Simulation summary

Task: estimate the r2SCANh result for CdZnSn2GeTe5 (R3m).
Answer: computed least direct gap 1.25 eV, computed band gap with spin-orbit coupling 0.99 eV, density 5.93 g/cm³ and energy above competing phases 43 meV/atom

Q: What does rev-vdW-DF2 give for GeSbSe (P-3m1)?
A: The density is 5.66 g/cm³, the energy above competing phases is 62 meV/atom and the states at Fermi level is 0.10 per eV per atom.

Task: estimate the r2SCAN+rVV10 result for the (1 1 0) face of YSc4O (Cmcm).
Answer: surface energy 1.3 J/m2

Q: What does r2SCAN meta-GGA give for BaSrLa2Sc2HfRu2As2O8 (I4mm)?
A: The formation energy is -2.9 eV/atom.

Q: What does r2SCAN+rVV10 give for In5SnSb3Te (P1)?
A: The bulk modulus is 43 GPa.

Q: What does r2SCAN meta-GGA give for Tl2Sb2O(PO4)2 (P2_1/c)?
A: The magnetic moment is 0.0 μB/atom.

Q: What does AMSET (on r2SCAN's bands) give for LiBiSiS4 (P4/nbm) (wavelength: 355, thickness: 2000, diameter: 80, bias: 5, gap: HSE06, bands: semilocal)?
A: The mobility of electrons in the photodiode is 15.1 cm²/(V s) and the mobility of holes in the photodiode is 2.2 cm²/(V s).

Task: estimate the r2SCAN+rVV10 result for the (0 0 1) face of BiAl4Sn3P4S20Br (P1).
Answer: surface energy 0.1 J/m2

Q: What does r2SCAN meta-GGA give for Pd5Cu2In2 (P4/mmm) (spin-orbit: if heavy)?
A: The phonon-limited resistivity at 300 K along the best direction in r2SCAN, with any correction for spin-orbit coupling is 4.62 μΩ cm, the ratio of the highest to the lowest resistivity by direction in r2SCAN, with any correction for spin-orbit coupling is 1.84, the phonon-limited resistivity at 77 K by Ziman's formula in r2SCAN, with any correction for spin-orbit coupling is 1.25 μΩ cm, the rise of the phonon-limited resistivity with temperature at 300 K in r2SCAN, with any correction for spin-orbit coupling is 0.350 % per K, the Drude lifetime of the electrons at 300 K is 28.9 fs and the plasma energy in r2SCAN is 5.05 eV.

Q: What does r2SCAN+U give for Li15Cu9Ti8Ge4O36 (P-1)?
A: The formation energy is -2.3 eV/atom.

Task: estimate the r2SCAN+U result for MgTiV2O8 (P-1).
Answer: bulk modulus 139 GPa

Task: estimate the PBE0 result for OF2 (Aea2).
Answer: formation energy 0.1 eV/atom